Relaxed structures from a DFT study of C on Se's site in Ge4SeS3 (P-1)

They can include metastable forms and reference structures, such as a clean host or a free molecule. Learned potentials proposed many of the starting structures, and made any amorphous part.

A periodic cell (CGe32S24Se7, charge +2), relaxed in HSE06 with forces of up to 0.13 eV/Å left:
64
Lattice="2.3529 -11.3034 -0.0003 -11.5463 -0.0593 -0.0006 -3.515 2.8268 -10.6645" pbc="T T T"
Ge -7.137 -7.212 -9.819
Ge -12.019 -7.305 -9.649
Ge -2.209 -1.852 -9.399
Ge -8.005 -1.73 -9.355
Ge -11.554 1.028 -9.375
Ge -10.085 -4.589 -9.255
Ge -4.489 -4.643 -9.329
S -6.926 -4.882 -9.17
S -13.877 0.489 -9.201
Ge -5.801 0.857 -9.21
S -12.457 -5.087 -9.069
S -4.564 -2.237 -9.067
S -9.585 -7.819 -8.958
S -10.336 -2.225 -9.015
S -8.173 0.664 -9.021
S -3.152 -8.079 -8.698
C -1.523 -8.238 -8.335
Ge -3.069 1.629 -7.165
Se -6.597 -7.719 -7.088
S -11.045 0.611 -7.029
S -9.587 -5.052 -6.902
S -4.001 -4.941 -6.922
Se -1.7 -2.23 -6.916
Se -7.431 -2.093 -6.899
S -5.181 0.549 -6.941
Ge -1.58 -4.751 -6.695
Ge -7.249 -4.585 -6.716
Ge -10.773 -1.77 -6.659
Ge -4.893 -1.821 -6.677
Ge -8.718 1.061 -6.68
Ge -9.241 -7.41 -6.561
Ge -4.284 -7.164 -6.004
Ge -7.766 -6.772 -3.953
Ge -11.093 -3.884 -3.958
Ge -5.285 -3.792 -3.982
Ge -8.867 -1.083 -3.962
Ge -3.028 -1.137 -3.978
Ge -9.973 -9.574 -3.939
Ge -4.037 -9.558 -3.895
Ge -1.901 -6.808 -3.859
S -7.579 -9.158 -3.706
Se -10.965 -6.452 -3.732
Se -5.254 -6.35 -3.696
S -8.725 -3.484 -3.652
S -2.912 -3.533 -3.664
Se -12.072 -0.799 -3.745
Se -6.33 -0.74 -3.749
S -1.7 -9.19 -3.589
S -8.102 -6.318 -1.639
S -5.79 -3.526 -1.618
S 0.004 -3.513 -1.61
S -3.431 -0.731 -1.593
S -9.25 -0.632 -1.591
S -4.561 -9.176 -1.501
S 1.168 -9.201 -1.531
S -2.234 -6.346 -1.55
Ge -7.028 -9.541 -1.386
Ge -1.188 -9.661 -1.281
Ge -8.19 -3.889 -1.333
Ge -2.372 -3.882 -1.306
Ge -5.807 -1.135 -1.281
Ge -10.449 -6.816 -1.248
Ge -11.621 -1.144 -1.239
Ge -4.545 -6.766 -1.073

A periodic cell (CGe32S24Se7, charge +1, net moment 1 μB), relaxed in HSE06:
64
Lattice="2.3529 -11.3034 -0.0003 -11.5463 -0.0593 -0.0006 -3.515 2.8268 -10.6645" pbc="T T T"
Ge -4.899 -4.308 -9.928
Ge -6.843 -7.395 -9.342
Ge -8.056 -1.763 -9.346
Ge -2.285 -1.799 -9.333
Ge -11.393 0.965 -9.296
Ge -10.287 -4.701 -9.239
Ge -5.648 1.042 -9.247
S -7.107 -4.995 -9.073
S -4.685 -2.02 -9.062
S -10.419 -2.256 -9.003
S -8.042 0.66 -8.979
S -9.162 -7.944 -8.921
Ge -12.382 -7.671 -8.864
S -12.643 -5.22 -8.856
S -13.751 0.542 -8.905
S -3.271 -7.867 -8.81
S -4.048 -4.981 -6.991
S -10.864 0.547 -6.952
C -0.305 -8.024 -6.898
S -9.809 -5.101 -6.916
Se -7.532 -2.148 -6.875
S -5.074 0.66 -6.931
Se -6.256 -7.799 -6.81
Se -1.743 -2.228 -6.822
Ge -7.436 -4.701 -6.658
Ge -1.806 -4.698 -6.687
Ge -10.732 -1.866 -6.652
Ge -4.995 -1.757 -6.661
Ge -9.871 -7.551 -6.591
Ge -3.865 -7.22 -6.647
Ge -8.495 0.924 -6.619
Ge -2.739 1.237 -6.618
Ge -1.35 -7.216 -5.436
Ge -9.854 -9.568 -4.02
Ge -4.177 -9.427 -4.033
Ge -7.626 -6.781 -4.002
Ge -11.204 -3.858 -3.974
S -1.812 -9.072 -3.937
Se -11.095 -6.397 -3.896
Ge -5.313 -3.831 -3.911
Ge -8.91 -1.103 -3.946
Ge -3.079 -1.089 -3.95
Se -6.398 -0.665 -3.753
S -8.818 -3.511 -3.675
Se -12.122 -0.761 -3.655
S -7.517 -9.184 -3.644
Se -5.146 -6.34 -3.614
S -2.962 -3.477 -3.553
S 1.11 -9.11 -1.702
S -8.206 -6.337 -1.655
S -4.584 -9.161 -1.643
S -5.873 -3.454 -1.585
S -0.038 -3.49 -1.579
S -9.232 -0.701 -1.57
S -3.553 -0.511 -1.633
Ge -1.273 -9.395 -1.526
Ge 0.995 -6.737 -1.374
S -2.366 -6.251 -1.382
Ge -6.968 -9.583 -1.292
Ge -8.267 -3.904 -1.33
Ge -5.913 -1.022 -1.271
Ge -2.433 -3.833 -1.179
Ge -11.591 -1.134 -1.169
Ge -4.713 -6.754 -1.121

A periodic cell (CGe32S24Se7), relaxed in HSE06:
64
Lattice="2.3529 -11.3034 -0.0003 -11.5463 -0.0593 -0.0006 -3.515 2.8268 -10.6645" pbc="T T T"
Ge -4.894 -4.306 -9.898
Ge -8.087 -1.751 -9.356
Ge -6.845 -7.398 -9.331
Ge -2.286 -1.778 -9.315
Ge -11.405 0.973 -9.304
Ge -10.32 -4.681 -9.238
Ge -5.665 1.061 -9.24
S -7.106 -4.993 -9.068
S -4.697 -2.014 -9.065
S -9.167 -7.922 -8.991
S -10.452 -2.235 -9.019
S -13.78 0.562 -8.992
S -8.077 0.671 -9.01
Ge -12.38 -7.665 -8.859
S -3.284 -7.851 -8.792
S -12.659 -5.209 -8.842
S -4.051 -4.972 -6.979
C -0.302 -8.019 -6.916
S -9.827 -5.078 -6.935
Se -7.572 -2.135 -6.882
S -10.885 0.576 -6.941
S -5.115 0.671 -6.944
Se -6.271 -7.784 -6.798
Se -1.771 -2.201 -6.795
Ge -7.469 -4.682 -6.658
Ge -1.802 -4.685 -6.667
Ge -10.755 -1.837 -6.653
Ge -5.031 -1.728 -6.661
Ge -9.855 -7.562 -6.607
Ge -3.867 -7.217 -6.639
Ge -8.509 0.937 -6.646
Ge -2.706 1.221 -6.622
Ge -1.324 -7.239 -5.453
Ge -4.14 -9.429 -4.052
Ge -9.857 -9.57 -3.996
Ge -7.621 -6.795 -4.001
Ge -11.198 -3.866 -3.974
S -1.773 -9.098 -3.949
Se -11.081 -6.406 -3.896
Ge -5.306 -3.841 -3.902
Ge -8.899 -1.099 -3.944
Ge -3.077 -1.113 -3.941
Se -6.375 -0.669 -3.764
S -8.806 -3.513 -3.669
Se -12.112 -0.778 -3.672
S -7.507 -9.191 -3.635
Se -5.145 -6.344 -3.598
S -2.953 -3.508 -3.537
S -4.549 -9.166 -1.659
S 1.128 -9.122 -1.654
S -8.206 -6.339 -1.65
S -5.872 -3.458 -1.577
S -0.025 -3.533 -1.59
S -9.206 -0.714 -1.573
S -3.527 -0.525 -1.602
Ge -1.256 -9.412 -1.514
Ge 0.997 -6.747 -1.364
S -2.359 -6.27 -1.372
Ge -6.934 -9.595 -1.286
Ge -8.268 -3.907 -1.324
Ge -5.898 -1.018 -1.272
Ge -2.421 -3.855 -1.175
Ge -11.572 -1.166 -1.173
Ge -4.7 -6.77 -1.11

A periodic cell (CGe32S24Se7, charge -2), relaxed in HSE06:
64
Lattice="2.3529 -11.3034 -0.0003 -11.5463 -0.0593 -0.0006 -3.515 2.8268 -10.6645" pbc="T T T"
Ge -6.919 -7.41 -9.372
Ge -4.624 -4.536 -9.399
Ge -8.071 -1.746 -9.39
Ge -11.506 1.038 -9.373
Ge -10.323 -4.65 -9.304
Ge -2.284 -1.713 -9.349
Ge -5.694 1.082 -9.282
S -9.279 -7.871 -9.057
S -3.358 -7.827 -8.952
S -12.674 -5.144 -8.974
S -6.991 -4.992 -9.014
S -10.442 -2.206 -9.048
S -4.657 -2.13 -9.005
S -13.867 0.625 -9.042
S -8.113 0.672 -9.042
Ge -0.873 -7.565 -8.863
S -9.858 -5.025 -6.981
S -4.015 -5.002 -7.016
S -10.958 0.624 -7.002
S -5.187 0.72 -6.955
C -0.407 -7.933 -6.919
Se -6.455 -7.776 -6.891
Se -7.572 -2.123 -6.893
Se -1.8 -2.088 -6.872
Ge -3.952 -7.393 -6.702
Ge -1.663 -4.608 -6.718
Ge -10.818 -1.767 -6.694
Ge -8.599 1.001 -6.689
Ge -9.96 -7.543 -6.644
Ge -7.506 -4.673 -6.649
Ge -5.046 -1.664 -6.646
Ge -2.76 1.328 -6.633
Ge -1.414 -7.129 -5.347
Ge -9.906 -9.537 -3.973
Ge -4.094 -9.476 -3.987
Ge -7.659 -6.744 -3.965
Se -10.848 -6.39 -3.86
Ge -11.115 -3.898 -3.949
Ge -5.289 -3.871 -3.931
Ge -8.881 -1.104 -3.923
Ge -3.115 -1.098 -3.921
S -1.738 -9.266 -3.823
Se -5.138 -6.372 -3.685
Se -12.145 -0.751 -3.684
Se -6.382 -0.719 -3.719
S -7.545 -9.151 -3.636
S -8.739 -3.491 -3.635
S -2.947 -3.501 -3.606
S 1.109 -9.116 -1.65
S -4.583 -9.163 -1.608
S -8.123 -6.328 -1.593
S -5.814 -3.502 -1.572
S -0.013 -3.525 -1.577
S -9.26 -0.679 -1.568
S -3.512 -0.621 -1.569
Ge -1.293 -9.461 -1.465
S -2.309 -6.299 -1.53
Ge 1.008 -6.714 -1.366
Ge -6.975 -9.553 -1.277
Ge -8.2 -3.926 -1.296
Ge -4.59 -6.728 -1.188
Ge -2.416 -3.977 -1.238
Ge -11.625 -1.163 -1.18
Ge -5.861 -1.082 -1.238

A periodic cell (CGe32S24Se7, charge -1, net moment 1 μB), relaxed in HSE06:
64
Lattice="2.3529 -11.3034 -0.0003 -11.5463 -0.0593 -0.0006 -3.515 2.8268 -10.6645" pbc="T T T"
Ge -4.729 -4.448 -9.561
Ge -6.885 -7.408 -9.355
Ge -8.084 -1.745 -9.378
Ge -11.458 1.008 -9.353
Ge -10.331 -4.657 -9.275
Ge -2.29 -1.741 -9.341
Ge -5.689 1.088 -9.266
S -9.229 -7.892 -9.04
S -7.04 -4.99 -9.028
S -10.454 -2.215 -9.036
S -4.684 -2.08 -9.023
S -13.829 0.599 -9.034
S -8.103 0.677 -9.031
S -3.332 -7.823 -8.872
Ge -0.863 -7.579 -8.855
S -12.67 -5.171 -8.899
S -9.845 -5.056 -6.964
S -4.053 -4.973 -7.036
S -10.93 0.602 -6.982
S -5.152 0.702 -6.959
C -0.342 -7.984 -6.92
Se -6.382 -7.777 -6.852
Se -7.575 -2.12 -6.892
Se -1.791 -2.118 -6.847
Ge -3.923 -7.294 -6.663
Ge -1.749 -4.626 -6.684
Ge -10.795 -1.798 -6.676
Ge -8.563 0.975 -6.675
Ge -9.895 -7.558 -6.637
Ge -7.496 -4.671 -6.643
Ge -5.041 -1.688 -6.642
Ge -2.73 1.265 -6.641
Ge -1.347 -7.204 -5.398
Ge -9.878 -9.557 -3.986
Ge -4.133 -9.447 -4.026
Ge -7.639 -6.765 -3.985
Ge -11.168 -3.875 -3.966
S -1.76 -9.176 -3.908
Se -10.96 -6.395 -3.896
Ge -5.302 -3.854 -3.916
Ge -8.902 -1.094 -3.944
Ge -3.101 -1.106 -3.933
Se -6.39 -0.691 -3.755
S -8.782 -3.495 -3.664
Se -12.133 -0.766 -3.677
S -7.523 -9.168 -3.637
Se -5.144 -6.356 -3.641
S -2.956 -3.502 -3.572
S 1.108 -9.113 -1.662
S -4.562 -9.162 -1.635
S -8.174 -6.328 -1.627
S -5.852 -3.468 -1.579
S -0.018 -3.535 -1.583
S -9.232 -0.698 -1.576
S -3.534 -0.558 -1.596
Ge -1.288 -9.417 -1.504
Ge 0.988 -6.722 -1.38
S -2.313 -6.301 -1.425
Ge -6.95 -9.575 -1.283
Ge -8.243 -3.913 -1.324
Ge -5.89 -1.037 -1.268
Ge -2.419 -3.946 -1.202
Ge -11.596 -1.171 -1.174
Ge -4.617 -6.743 -1.143

A periodic cell (CGe32S24Se7, charge +2), relaxed in DD-RSH-CAM:
64
Lattice="2.3529 -11.3034 -0.0003 -11.5463 -0.0593 -0.0006 -3.515 2.8268 -10.6645" pbc="T T T"
Ge -7.133 -7.218 -9.833
Ge -12.019 -7.304 -9.657
Ge -2.212 -1.852 -9.41
Ge -8.005 -1.729 -9.362
Ge -11.553 1.026 -9.384
Ge -10.084 -4.591 -9.256
Ge -4.489 -4.647 -9.334
S -6.927 -4.883 -9.173
S -13.88 0.49 -9.205
Ge -5.798 0.862 -9.217
S -12.46 -5.082 -9.081
S -4.566 -2.239 -9.07
S -9.589 -7.821 -8.96
S -10.337 -2.225 -9.017
S -8.174 0.666 -9.028
S -3.152 -8.076 -8.695
C -1.52 -8.232 -8.334
Ge -3.067 1.634 -7.162
Se -6.595 -7.719 -7.091
S -11.045 0.611 -7.03
S -9.592 -5.053 -6.898
S -3.998 -4.943 -6.923
Se -1.701 -2.23 -6.92
Se -7.429 -2.09 -6.898
S -5.18 0.55 -6.94
Ge -1.577 -4.758 -6.699
Ge -7.251 -4.588 -6.713
Ge -10.771 -1.77 -6.655
Ge -4.885 -1.821 -6.672
Ge -8.715 1.06 -6.679
Ge -9.251 -7.415 -6.553
Ge -4.272 -7.172 -6.002
Ge -7.768 -6.772 -3.957
Ge -11.095 -3.882 -3.961
Ge -5.288 -3.794 -3.986
Ge -8.87 -1.079 -3.969
Ge -3.03 -1.138 -3.983
Ge -9.979 -9.572 -3.941
Ge -4.037 -9.557 -3.903
Ge -1.904 -6.805 -3.86
Se -6.33 -0.741 -3.751
S -7.583 -9.158 -3.704
Se -10.962 -6.455 -3.73
Se -5.254 -6.353 -3.689
S -8.727 -3.482 -3.652
S -2.913 -3.534 -3.666
Se -12.069 -0.802 -3.747
S -1.698 -9.189 -3.593
S -8.102 -6.316 -1.638
S -5.788 -3.525 -1.613
S 0.005 -3.515 -1.605
S -3.429 -0.732 -1.591
S -9.248 -0.632 -1.59
S -4.56 -9.178 -1.498
S 1.169 -9.204 -1.523
S -2.231 -6.344 -1.544
Ge -7.027 -9.542 -1.381
Ge -1.19 -9.66 -1.275
Ge -8.19 -3.886 -1.327
Ge -2.374 -3.879 -1.299
Ge -5.807 -1.134 -1.273
Ge -10.448 -6.817 -1.236
Ge -11.621 -1.143 -1.23
Ge -4.546 -6.762 -1.053

A periodic cell (CGe32S24Se7, charge +1, net moment 1 μB), relaxed in DD-RSH-CAM:
64
Lattice="2.3529 -11.3034 -0.0003 -11.5463 -0.0593 -0.0006 -3.515 2.8268 -10.6645" pbc="T T T"
Ge -4.891 -4.314 -9.93
Ge -6.848 -7.397 -9.358
Ge -8.058 -1.761 -9.357
Ge -2.283 -1.795 -9.345
Ge -11.394 0.965 -9.305
Ge -5.651 1.04 -9.258
Ge -10.286 -4.702 -9.247
S -7.108 -4.996 -9.08
S -4.683 -2.02 -9.064
S -10.421 -2.255 -9.006
S -8.046 0.663 -8.984
S -9.168 -7.942 -8.934
Ge -12.391 -7.667 -8.865
S -12.646 -5.215 -8.862
S -13.754 0.547 -8.919
S -3.278 -7.868 -8.815
S -4.055 -4.979 -6.993
S -10.865 0.546 -6.953
C -0.3 -8.029 -6.903
S -9.807 -5.101 -6.919
Se -7.533 -2.145 -6.877
S -5.073 0.656 -6.941
Se -6.274 -7.795 -6.818
Se -1.751 -2.216 -6.826
Ge -7.435 -4.701 -6.656
Ge -1.808 -4.691 -6.686
Ge -4.992 -1.758 -6.658
Ge -9.865 -7.555 -6.589
Ge -3.876 -7.225 -6.642
Ge -10.735 -1.866 -6.648
Ge -8.497 0.928 -6.616
Ge -2.732 1.229 -6.616
Ge -1.346 -7.22 -5.439
Ge -9.857 -9.562 -4.019
Ge -4.172 -9.423 -4.036
Ge -7.625 -6.778 -4.01
Ge -11.205 -3.864 -3.975
Ge -8.914 -1.102 -3.952
Ge -3.081 -1.089 -3.954
S -1.807 -9.08 -3.931
Se -11.088 -6.404 -3.886
Ge -5.312 -3.829 -3.915
S -8.82 -3.511 -3.674
Se -6.399 -0.666 -3.749
S -7.516 -9.182 -3.642
Se -5.14 -6.34 -3.612
S -2.96 -3.48 -3.554
Se -12.122 -0.762 -3.644
S 1.113 -9.113 -1.686
S -8.197 -6.336 -1.651
S -4.584 -9.162 -1.639
S -5.871 -3.455 -1.581
S -0.038 -3.489 -1.574
S -9.231 -0.7 -1.569
S -3.551 -0.514 -1.628
Ge -1.271 -9.396 -1.513
Ge 1.003 -6.737 -1.356
S -2.36 -6.253 -1.385
Ge -6.971 -9.58 -1.284
Ge -8.267 -3.903 -1.322
Ge -5.912 -1.023 -1.259
Ge -2.433 -3.835 -1.174
Ge -11.589 -1.133 -1.151
Ge -4.708 -6.753 -1.11

A periodic cell (CGe32S24Se7), relaxed in DD-RSH-CAM:
64
Lattice="2.3529 -11.3034 -0.0003 -11.5463 -0.0593 -0.0006 -3.515 2.8268 -10.6645" pbc="T T T"
Ge -4.888 -4.311 -9.902
Ge -8.09 -1.75 -9.367
Ge -6.848 -7.4 -9.346
Ge -2.287 -1.777 -9.326
Ge -11.404 0.972 -9.312
Ge -10.318 -4.683 -9.245
Ge -5.665 1.057 -9.249
S -7.107 -4.993 -9.074
S -4.698 -2.015 -9.067
S -9.173 -7.921 -8.999
S -10.455 -2.237 -9.021
S -13.782 0.565 -9
S -8.079 0.673 -9.015
Ge -12.385 -7.662 -8.862
S -3.288 -7.853 -8.794
S -12.66 -5.207 -8.845
S -4.057 -4.97 -6.98
C -0.298 -8.022 -6.919
S -9.825 -5.079 -6.934
Se -7.575 -2.132 -6.882
S -10.886 0.577 -6.942
S -5.112 0.67 -6.946
Se -6.286 -7.779 -6.804
Se -1.778 -2.19 -6.798
Ge -7.466 -4.683 -6.655
Ge -1.805 -4.678 -6.664
Ge -5.028 -1.731 -6.657
Ge -9.852 -7.562 -6.607
Ge -3.876 -7.221 -6.633
Ge -10.757 -1.837 -6.649
Ge -8.51 0.941 -6.644
Ge -2.706 1.218 -6.624
Ge -1.323 -7.238 -5.453
Ge -4.135 -9.426 -4.054
Ge -9.86 -9.569 -4
Ge -7.622 -6.794 -4.009
Ge -11.199 -3.87 -3.974
S -1.769 -9.103 -3.945
Se -11.076 -6.41 -3.886
Ge -5.307 -3.84 -3.904
Ge -8.901 -1.098 -3.948
Ge -3.077 -1.112 -3.944
Se -6.373 -0.67 -3.764
S -8.807 -3.513 -3.668
Se -12.109 -0.78 -3.67
S -7.508 -9.191 -3.637
Se -5.141 -6.345 -3.597
S -2.952 -3.509 -3.54
S -4.548 -9.166 -1.656
S 1.131 -9.125 -1.647
S -8.199 -6.34 -1.647
S -5.869 -3.458 -1.571
S -0.025 -3.534 -1.585
S -9.202 -0.713 -1.57
S -3.524 -0.527 -1.596
Ge -1.255 -9.412 -1.504
S -2.355 -6.272 -1.376
Ge -6.937 -9.594 -1.279
Ge 1.003 -6.748 -1.349
Ge -8.267 -3.907 -1.317
Ge -5.896 -1.017 -1.261
Ge -2.422 -3.856 -1.171
Ge -11.57 -1.164 -1.16
Ge -4.696 -6.77 -1.099

A periodic cell (CGe32S24Se7, charge -2), relaxed in DD-RSH-CAM:
64
Lattice="2.3529 -11.3034 -0.0003 -11.5463 -0.0593 -0.0006 -3.515 2.8268 -10.6645" pbc="T T T"
Ge -6.919 -7.41 -9.381
Ge -4.622 -4.538 -9.406
Ge -8.072 -1.746 -9.4
Ge -2.286 -1.716 -9.356
Ge -11.504 1.037 -9.379
Ge -10.321 -4.651 -9.31
Ge -5.693 1.081 -9.288
S -9.283 -7.869 -9.062
S -10.445 -2.207 -9.052
S -3.356 -7.825 -8.954
S -12.675 -5.146 -8.979
S -6.992 -4.99 -9.018
S -4.66 -2.13 -9.006
S -13.868 0.625 -9.047
S -8.114 0.674 -9.048
Ge -0.873 -7.566 -8.871
S -9.859 -5.025 -6.98
S -4.014 -5.004 -7.013
S -10.957 0.624 -7.001
S -5.188 0.718 -6.955
C -0.405 -7.934 -6.921
Se -6.46 -7.773 -6.892
Se -7.574 -2.121 -6.894
Se -1.803 -2.084 -6.87
Ge -3.952 -7.397 -6.697
Ge -1.662 -4.608 -6.718
Ge -10.815 -1.77 -6.69
Ge -8.597 1 -6.686
Ge -9.954 -7.543 -6.64
Ge -7.504 -4.676 -6.646
Ge -5.042 -1.667 -6.64
Ge -2.76 1.323 -6.631
Ge -1.414 -7.126 -5.355
Ge -9.908 -9.536 -3.978
Ge -4.096 -9.473 -3.989
Ge -7.666 -6.742 -3.972
Ge -11.118 -3.895 -3.95
Se -10.849 -6.393 -3.859
Ge -5.291 -3.869 -3.933
Ge -8.884 -1.103 -3.927
Ge -3.117 -1.094 -3.925
S -1.738 -9.257 -3.821
Se -5.138 -6.374 -3.683
Se -12.141 -0.753 -3.684
Se -6.38 -0.72 -3.719
S -7.545 -9.15 -3.638
S -8.741 -3.491 -3.636
S -2.947 -3.5 -3.607
S -4.584 -9.165 -1.602
S 1.109 -9.118 -1.647
S -8.119 -6.329 -1.59
S -5.813 -3.503 -1.567
S -0.011 -3.526 -1.57
S -9.257 -0.68 -1.565
S -3.509 -0.621 -1.564
Ge -1.294 -9.459 -1.458
S -2.304 -6.301 -1.526
Ge 1.01 -6.715 -1.355
Ge -6.98 -9.552 -1.271
Ge -8.202 -3.925 -1.29
Ge -4.588 -6.73 -1.179
Ge -2.415 -3.976 -1.233
Ge -11.624 -1.16 -1.169
Ge -5.859 -1.081 -1.228

A periodic cell (CGe32S24Se7, charge -1, net moment 1 μB), relaxed in DD-RSH-CAM:
64
Lattice="2.3529 -11.3034 -0.0003 -11.5463 -0.0593 -0.0006 -3.515 2.8268 -10.6645" pbc="T T T"
Ge -4.727 -4.449 -9.571
Ge -6.887 -7.408 -9.367
Ge -8.086 -1.744 -9.389
Ge -2.292 -1.742 -9.352
Ge -11.457 1.007 -9.361
Ge -10.328 -4.66 -9.281
Ge -5.688 1.086 -9.274
S -9.234 -7.89 -9.047
S -7.042 -4.989 -9.034
S -10.457 -2.216 -9.04
S -4.686 -2.08 -9.024
S -13.832 0.6 -9.041
S -8.104 0.68 -9.037
S -3.333 -7.824 -8.872
Ge -0.865 -7.578 -8.861
S -12.671 -5.172 -8.902
S -9.844 -5.057 -6.964
S -4.055 -4.974 -7.033
S -10.931 0.602 -6.983
S -5.15 0.701 -6.959
C -0.338 -7.987 -6.925
Se -6.392 -7.773 -6.855
Se -7.578 -2.118 -6.892
Se -1.797 -2.111 -6.847
Ge -3.928 -7.298 -6.656
Ge -1.749 -4.623 -6.681
Ge -10.795 -1.799 -6.672
Ge -8.563 0.976 -6.673
Ge -9.89 -7.558 -6.636
Ge -7.493 -4.672 -6.64
Ge -5.039 -1.691 -6.636
Ge -2.73 1.262 -6.643
Ge -1.348 -7.201 -5.404
Ge -9.881 -9.555 -3.991
Ge -4.133 -9.444 -4.03
Ge -7.641 -6.765 -3.992
Ge -11.17 -3.875 -3.966
S -1.761 -9.173 -3.906
Se -10.96 -6.398 -3.891
Ge -5.303 -3.853 -3.917
Ge -8.904 -1.092 -3.948
Ge -3.101 -1.104 -3.937
Se -6.388 -0.692 -3.754
S -8.783 -3.495 -3.664
Se -12.129 -0.769 -3.675
S -7.525 -9.168 -3.639
Se -5.14 -6.358 -3.638
S -2.954 -3.503 -3.573
S 1.11 -9.115 -1.657
S -4.562 -9.164 -1.63
S -8.169 -6.329 -1.624
S -5.85 -3.469 -1.573
S -0.016 -3.535 -1.576
S -9.228 -0.697 -1.573
S -3.531 -0.558 -1.591
Ge -1.288 -9.416 -1.497
Ge 0.991 -6.722 -1.368
S -2.308 -6.303 -1.423
Ge -6.953 -9.574 -1.276
Ge -8.244 -3.912 -1.317
Ge -5.888 -1.036 -1.258
Ge -2.418 -3.946 -1.197
Ge -11.594 -1.168 -1.16
Ge -4.615 -6.745 -1.131
